Simulation summary

transition-state theory on r2SCAN+rVV10 predicts that the reaction MoF6 → MoF5* + F* at a full inhibitor layer of acetic acid (bound by AcOH + OH* → C2H3O2* + H2O; 3.4 per nm²), less one molecule per cell, on amorphous SiO2 with 4.1 OH/nm² (cell footprint 1.45 nm², gas pressure set to 10 Pa) (remark: not checked against measurements; an unconfirmed saddle; one patch of a glass that a learned potential made; the slab has a lower form; with estimated vibrations) has a lg(A/s⁻¹) for the forward reaction of the adsorbed reactant, T = 400 °C of 13.2 and a log10 of the rate constant from the adsorbed state in s⁻¹ at 400 °C of 3.8.
transition-state theory on r2SCAN+rVV10 predicts that the reaction [CH3S]* + HfCp(NMe2)3 → NMe2* + [CH3S]Hf(C5H5)(NMe2)2 (HfCp(NMe2)3 = (cyclopentadienyl)tris(dimethylamido)hafnium) at a full inhibitor layer of methanethiol (bound by MeSH → CH3S* + ½ H2; 6.3 per nm²) on bare Ru(0001) (1.57 nm² cell, gas at 10 Pa) (remark: not checked against measurements; from a constrained structure, not a true saddle; with estimated vibrations) has a lg(A/s⁻¹) for the forward reaction of the adsorbed reactant, T = 250 °C of 8.4 and a log10 of the rate constant from the adsorbed state in s⁻¹ at 250 °C of -20.0.
transition-state theory on r2SCAN+rVV10 predicts that the reaction hexyne → C6H9* + H* (by C-H scission, with the H going to the surface's N; hexyne = 3-hexyne) on bare TiN(100) surface (cell footprint 1.16 nm², gas pressure set to 10 Pa) (remark: this method missed its lab check on sticking probabilities; with estimated vibrations) has a lg(A/s⁻¹) for the forward reaction of the adsorbed reactant, T = 250 °C of 12.6 and a log10 of the rate constant from the adsorbed state in s⁻¹ at 250 °C of 1.2.
transition-state theory on r2SCAN+rVV10 gives the reaction [C8H20NSi]* + HfCp(NMe2)3 → NMe2* + [C8H20NSi]Hf(C5H5)(NMe2)2* (HfCp(NMe2)3 = (cyclopentadienyl)tris(dimethylamido)hafnium) at a full inhibitor layer of butyl(dimethylamino)dimethylsilane (bound by SiMe2(nBu)(NMe2) → SiC8H20N* + ½ H2; 2.0 per nm²) on clean W(110) (cell footprint 1.48 nm², gas pressure set to 10 Pa) (remark: not checked against measurements; a structure isn't fully relaxed; from a constrained structure, not a true saddle; with estimated vibrations) a lg(A/s⁻¹) for the forward reaction of the adsorbed reactant, T = 250 °C of 8.2 and a log10 of the rate constant from the adsorbed state in s⁻¹ at 250 °C of -33.9.
transition-state theory on r2SCAN+rVV10 gives the reaction Hthd → C11H19O2* + H* (by C-H scission; Hthd = 2,2,6,6-tetramethyl-3,5-heptanedione (enol)) on clean Mo(110) (cell footprint 1.54 nm², gas pressure set to 10 Pa) (remark: this method missed its lab check on sticking probabilities; with estimated vibrations) a lg(A/s⁻¹) for the forward reaction of the adsorbed reactant, T = 250 °C of 13.0 and a log10 of the rate constant from the adsorbed state in s⁻¹ at 250 °C of 7.3.
transition-state theory on r2SCAN+rVV10 gives the reaction Hf(NMe2)4 → HfC8H24N4(H)* (in which the surface's O-H bond parts, with what it took from the surface in brackets; Hf(NMe2)4 = tetrakis(dimethylamido)hafnium) at a full inhibitor layer of 1,3-dimethylimidazol-2-ylidene (bound by IMe + H* → C5H9N2*; 0.8 per nm²) on amorphous HfO2 with 6.7 OH per nm² (1.19 nm² cell, gas at 10 Pa) (remark: not checked against measurements; crowded by its periodic images; one patch of a glass that a learned potential made; with estimated vibrations) a lg(A/s⁻¹) for the forward reaction of the adsorbed reactant, T = 250 °C of 15.5 and a log10 of the rate constant from the adsorbed state in s⁻¹ at 250 °C of 8.5.
transition-state theory on r2SCAN+rVV10 gives the reaction N-H* + Ru(tmm)(CO)3 → N-Ru(CO)3(tmm·H)* (Ru(tmm)(CO)3 = tricarbonyl(trimethylenemethane)ruthenium) at a full inhibitor layer of butyltrihydroxysilane (bound by Si(nBu)(OH)3 + NH2* → SiC4H11O3* + NH3; 3.4 per nm²), less one molecule per cell, on amorphous Si3N4, surface groups: 4.3 NH2/nm² + 4.3 NH/nm² (cell footprint 1.16 nm², gas pressure set to 10 Pa) (remark: not checked against measurements; its edge-sharing tetrahedra may be unusually reactive; one patch of a glass that a learned potential made; the reference layer relaxed to a lower form; the slab has a lower form; with estimated vibrations) a lg(A/s⁻¹) for the forward reaction of the adsorbed reactant, T = 250 °C of 13.2 and a log10 of the rate constant from the adsorbed state in s⁻¹ at 250 °C of -5.5.
transition-state theory on r2SCAN+rVV10 predicts that the reaction O-[C10H23Si]* + MoCl5 → O-MoCl4* + [C10H23Si]Cl at a full inhibitor layer of (dimethylamino)dimethyl(octyl)silane (bound by SiMe2(nOct)(NMe2) + H* → SiC10H23* + C2H7N; 2.7 per nm²), less one molecule per cell, on amorphous Al2O3 with 7.2 OH/nm² (cell footprint 1.11 nm², gas pressure set to 10 Pa) (remark: not checked against measurements; an unconfirmed saddle; energies may be too low, as the slab itself rearranged; one patch of a glass that a learned potential made; the slab has a lower form; with estimated vibrations) has a lg(A/s⁻¹) for the forward reaction of the adsorbed reactant, T = 400 °C of 11.3 and a log10 of the rate constant from the adsorbed state in s⁻¹ at 400 °C of 3.7.